RPBE predicts that Co5GaMn6 (11-20) in #156 (slab: large) has a carbon adsorption energy calculated with the RPBE functional of 1.10 eV, an oxygen adsorption energy calculated with the RPBE functional of -1.08 eV and a ΔE_C* − ΔE_O* (RPBE) of 2.17 eV.

RPBE predicts that the (0001) surface of LiPr2Zn16 in R3m has a carbon adsorption energy calculated with the RPBE functional of 2.58 eV.

RPBE predicts that the (110) surface of zinc-blende CdTe in F-43m (remark: relaxed again to a volume 9% larger than its try's) has a carbon adsorption energy calculated with the RPBE functional of 5.67 eV.

RPBE gives AgCd2GaS4 (110) in #31 (remark: relaxed again to a volume 9% larger than its try's) a carbon adsorption energy calculated with the RPBE functional of 4.47 eV.

RPBE predicts that chalcopyrite As2MgSn (110) in #122 has a carbon adsorption energy calculated with the RPBE functional of 3.78 eV.

RPBE gives CoMn8 (001) in #139 (slab: large) a carbon adsorption energy calculated with the RPBE functional of 0.55 eV, an oxygen adsorption energy calculated with the RPBE functional of -1.11 eV and a ΔE_C* − ΔE_O* (RPBE) of 1.66 eV.

RPBE gives the (111) surface of CrCoPt2 in P4/mmm a carbon adsorption energy calculated with the RPBE functional of 2.636 eV, a ΔE_CH3* (RPBE) of 0.80 eV and an E_ads(C) − E_ads(CH3) (RPBE) of 1.84 eV.

RPBE predicts that BRe3 (010) in #63 has a carbon adsorption energy calculated with the RPBE functional of 1.58 eV.

RPBE gives cubic Laves phase LaNi2 (remark: +0.97 eV on another face) a carbon adsorption energy calculated with the RPBE functional of 1.33 eV.

RPBE predicts that the (010) surface of CsGaS2-mC16 in C2/c (remark: relaxed again to an a axis 10% longer than its try's) has a carbon adsorption energy calculated with the RPBE functional of 4.17 eV.

RPBE predicts that HgPPt5 in #123 (remark: +2.14 eV on another face) has a carbon adsorption energy calculated with the RPBE functional of 1.61 eV.

RPBE gives NiP (010) in #61 a carbon adsorption energy calculated with the RPBE functional of 3.474 eV, a ΔE_CH3* (RPBE) of 0.36 eV and an E_ads(C) − E_ads(CH3) (RPBE) of 3.11 eV.

RPBE predicts that CrNi2S4 (001) in #74 has a carbon adsorption energy calculated with the RPBE functional of 3.43 eV.

RPBE predicts that CoTcZr2 (110) in #225 has a carbon adsorption energy calculated with the RPBE functional of 0.83 eV, a ΔE_CH3* (RPBE) of 0.09 eV and an E_ads(C) − E_ads(CH3) (RPBE) of 0.74 eV.

RPBE predicts that the (0001) surface of Ba5Al5Sn in P-6m2 has a carbon adsorption energy calculated with the RPBE functional of 2.98 eV.

RPBE predicts that B2 AlCo (110) has a carbon adsorption energy calculated with the RPBE functional of 2.02 eV.

RPBE predicts that CuPSr (10-12) in #194 has a carbon adsorption energy calculated with the RPBE functional of 3.87 eV.

RPBE predicts that ordered CdTe0.2S0.8 (100) in #119 (remark: relaxed again to a volume 9% larger than its try's) has a carbon adsorption energy calculated with the RPBE functional of 5.02 eV.

RPBE predicts that Mg2Ni3Si-type GaRh3Sm2 (01-12) has a carbon adsorption energy calculated with the RPBE functional of 1.60 eV.

RPBE predicts that Pd3Sr2 (100) in #64 (slab: large) has a carbon adsorption energy calculated with the RPBE functional of 3.10 eV, an oxygen adsorption energy calculated with the RPBE functional of -0.31 eV and a ΔE_C* − ΔE_O* (RPBE) of 3.417 eV.

RPBE gives the (100) surface of PrNi5B2 in P4/mmm a carbon adsorption energy calculated with the RPBE functional of 1.45 eV.

RPBE predicts that the (131) surface of NbCoB3 in Cmcm has a carbon adsorption energy calculated with the RPBE functional of 2.37 eV.

RPBE predicts that NaAu2Zn3 in P6/mmm (remark: relaxed again to a volume 9% larger than its try's) has a carbon adsorption energy calculated with the RPBE functional of 3.61 eV.

RPBE gives Hf2N4Zr3 (010) in #12 a carbon adsorption energy calculated with the RPBE functional of -0.28 eV, an oxygen adsorption energy calculated with the RPBE functional of -2.38 eV and a ΔE_C* − ΔE_O* (RPBE) of 2.10 eV.